With LAK ΔSCF on r²SCAN geometries, we obtain for an O atom (bonded to 2 Ti at 2.02 to 2.19 Å and 2 Zr at 2.14 to 2.23 Å; 1.6 Å into the orthorhombic Hf0.5Zr0.5O2 from the electrode's outer plane that the polarization points away from) in a stack of orthorhombic Hf0.5Zr0.5O2 slab between the (111) surfaces of two TiN electrodes, with a further 5.6 O atoms per square nanometre (remark: atoms' shifts narrowly missed their lab check; one small model of the interface; the oxide has a head-to-head domain wall; the oxide's binding energies are probably too high) an O 1s core-electron binding energy (CEBE) from the Fermi level, with one-line calibration to experiment of 530.56 eV. With HSE06-D3(BJ)//r²SCAN+rVV10, we obtain for the etch step (*Si)(*SiH)2Si(OH) + H2O(g) → (*Si)(*SiH)Si(OH)2 + *SiH2 (H2O breaking the Si-Si chain bond) on H/Si(110) at a coverage of one H on every top-layer Si atom (1.25 nm² supercell) (remark: its k-points omit Γ, so the gap may be too wide) a calculated electronic band gap of the thin slab prior to the step, with surface states included of 2.51 eV, a vacuum-aligned HOMO level of the starting slab of -5.63 eV, a slab LUMO energy vs. vacuum before the reaction step of -3.12 eV, a calculated electronic gap of the thin slab model at the TS geometry, counting surface states of 2.47 eV and a calculated band gap of the thin slab with adsorbed products, including surface states of 2.48 eV. With r²SCAN+rVV10 with HSE06 band edges, we obtain for Ta_i in zinc blende ZnTe (remark: a lower state may be missing; spin-orbit coupling matters here, and is left out; less sure for a partly filled d or f shell) a (+2/+1) thermodynamic transition level above the valence band edge of 1.27 eV, a (+2/+1) thermodynamic transition level below the conduction band edge of 1.05 eV, a (+1/0) thermodynamic transition level above the valence band edge of 1.77 eV and a (+1/0) thermodynamic transition level below the conduction band edge of 0.56 eV. With r²SCAN on r²SCAN+rVV10 geometries, we obtain for an F atom (bonded to B, and to Hf of the surface; one of 2 alike) of intact adsorbed BF3 on hydroxylated monoclinic HfO2(-111) surface (2.3 terminal OH/nm², 2.3 bridging OH/nm²) (areal coverage of 0.76 per square nanometer) a ground-state partial charge on F from Bader analysis of -0.82 e, a Bader charge of F with the core hole (hole charge included) of -0.03 e, a Bader electron gain ΔN of the adsorbate in response to core ionization (overestimates the transferred charge) of 0.16 and an initial-state ΔBE(F 1s) range across like atoms (max − min) of 0.11 eV. With r²SCAN+rVV10, we obtain for the ligand transfer F* + SiBr4 → Br* + SiFBr3, which hands Br to the added Al atom (originally bonded to 5 F) on α-AlF3 (01-12) surface with one additional AlF3 unit on it (surface unit cell of 1.92 nm²) (remark: not checked against measurements) an adsorption energy E_ads prior to reaction, with negative values for exothermic adsorption of -0.72 eV, an E(adsorbed products) − E(separated reactants) of -0.45 eV and a ΔE_rxn (separated reactants → separated products, lowest-energy surface configuration found) of -0.19 eV. Calculations on the second intermediate in the aqueous cleavage of the Si-F bond of Si(OH)3-F by water (helped by NH3) (3 further explicit waters, etchant at 1 mol/L, associative path; at this point: adduct) with B3LYP-D4/C-PCM yield a Si–F distance to the leaving group of 1.758 Å. With transition-state theory on optB88-vdW//r²SCAN+rVV10, we obtain for the reaction MoO2Cl2 → MoO2Cl* + Cl* on TiN(100) (clean surface) (at a gas pressure of 10 Pa, in a 1.16 nm² simulation cell) (remark: r2SCAN+rVV10 missed its lab check on sticking probabilities; the product can fall back, so it assumes a further step that takes 1 s) a log₁₀ of the net reaction rate per surface site (s⁻¹) at 150 °C, side reactions ignored of -6.5, a log₁₀ of the net reaction rate per surface site (s⁻¹) at 250 °C, side reactions ignored of -5.2, a log₁₀ of the net reaction rate per surface site (s⁻¹) at 350 °C, side reactions ignored of -4.3 and a log₁₀ of the net reaction rate per surface site (s⁻¹) at 450 °C, side reactions ignored of -3.6. Calculations on the gas-phase reaction Cr(CO)5(NCMe) → Cr(CO)5 + MeCN (NCMe: acetonitrile) with a collision-limit estimate on ωB97M(2)//PBE0-D3(BJ) (remark: not checked against measurements) yield an upper bound on log10(k∞/s⁻¹) at 200 °C of 2.7, an upper bound on log10(k∞/s⁻¹) at 300 °C of 5.5 and an upper bound on log10(k∞/s⁻¹) at 400 °C of 7.4. With transition-state theory on r²SCAN-D4//PBE0-D3(BJ), we obtain for the gas-phase reaction Ge(OtBu)2 → Ge(OH)(OtBu) + Me2C=CH2 (remark: not checked against measurements) a log10 k∞ (s⁻¹) at 200 °C of -9.5, a log10 k∞ (s⁻¹) at 300 °C of -5.4 and a log10 k∞ (s⁻¹) at 400 °C of -2.5. Calculations on an O atom (bonded to 2 In, 1 Ga and 1 Zn; to 2 In and 1 Ga without the defect; 3.98 Å from the defect) at an O vacancy (charge +2; the missing O was bonded to 1 In, 1 Ga and 2 Zn; nearest metals Zn at 2.1 Å, Zn at 2.2 Å, Ga at 2.2 Å, In at 2.3 Å and Ga at 2.9 Å) in a-InGaZnO4 (cooling rate 3 K/ps) with r²SCAN (remark: not checked against measurements; a learned potential made the glass; without the cell's charged background, about 0.2 eV higher per unit of positive charge; with the core hole its sign may differ) yield a ΔE_B(O 1s, initial state) with respect to the pristine-film O average of 0.17 eV and a ΔE_B(O 1s, initial state) with respect to the same site in the defect-free cell of 0.32 eV. Calculations on the gas-phase dissociative ionization e⁻ + SnF4(NHMe2) → SnF4⁺ + HNMe2 + 2 e⁻ with ωB97M-V//ωB97X-D3(BJ) (remark: not checked against measurements) yield a reaction threshold energy from thermochemistry at 0 K of 15.47 eV. With PBEsol (partly with r²SCAN force constants) + T-matrix and Boltzmann transport, we obtain for Sb on As's site in cubic BAs (F-43m) (neutral, 1e20 defects/cm³) (remark: the same calculation in r2SCAN missed its lab check) an average phonon-defect relaxation rate 1/τ at 1.5 THz, force-constant change only of 0.0069 ns⁻¹, an average phonon-defect relaxation rate 1/τ at 2 THz, force-constant change only of 0.025 ns⁻¹, an average phonon-defect relaxation rate 1/τ at 3 THz, force-constant change only of 0.24 ns⁻¹, an average phonon-defect relaxation rate 1/τ at 4 THz, force-constant change only of 2.9 ns⁻¹, an average phonon-defect relaxation rate 1/τ at 6 THz, force-constant change only of 5.4 ns⁻¹ and an average phonon-defect relaxation rate 1/τ at 8 THz, force-constant change only of 4.9 ns⁻¹. With transition-state theory on r²SCAN+rVV10, we obtain for one Cl2 molecule in amorphous-phase SiO2 (bottleneck geometry for a single cell: centre to nearest atom of the empty glass 2.46 Å, ring composition 9 Si and 9 O, shortest guest–glass separation Cl···O 2.85 Å) (remark: not checked against measurements; a learned potential made the glass; uncertain by an order of magnitude or more; a real film may be far more permeable) a base-10 logarithm of the gas permeability of that cell in mol/(m·s·Pa) at 200 °C in the dilute limit of -17.9, a base-10 logarithm of the gas permeability of that cell in mol/(m·s·Pa) at 400 °C in the dilute limit of -17.1 and a base-10 logarithm of the gas permeability of that cell in mol/(m·s·Pa) at 900 °C in the dilute limit of -16.2. Calculations on the 180° DW on (110) in o-ZrO2 (Pca21) (with the tetragonal pattern kept and the polar layers in register) with HSE06 on r²SCAN+rVV10 geometries (remark: not checked against measurements) yield a calculated bandgap energy (of a single domain, on the supercell's k-mesh) of 5.6 eV, a calculated bandgap energy (with the walls, on the supercell's k-mesh) of 5.6 eV, a ΔE_VBM relative to a single domain of 0.01 eV and a conduction band edge relative to a single domain's of 0.02 eV. With PBEsol on rescaled r²SCAN geometries, we obtain for the Ti-H pair (Ti on Al's site and interstitial H) in aluminum (Al) (Fm-3m) (supercell size: 108 sites) (remark: not checked against measurements; takes r2SCAN's k-mesh correction, which is too large for this functional) an E_bind for the most energetically favourable geometry found (positive if bound) of 0.322 eV. With ωB97M(2)//PBE0-D3(BJ), we obtain for the gas-phase reaction AlH2(NEt2) → AlH3 + EtN=CHMe (remark: not checked against measurements; the saddle lies below the separated products) an enthalpy of activation, ΔH‡, at T = 298 K for one step of 142.1 kJ mol⁻¹.